| compound | symmetry | method | effective mass of electrons [m₀] |
|---|---|---|---|
| SrCrHO2 | P4/mmm | r²SCAN | 0.52 |